[r2SCAN+rVV10 with HSE06 band edges] ScPt (110) contact to arsenic pentoxide (101) (remark: this method failed a lab check: a barrier's change between two metals on one substrate): n-type Schottky barrier = 0.19 eV, p-type Schottky barrier = 3.60 eV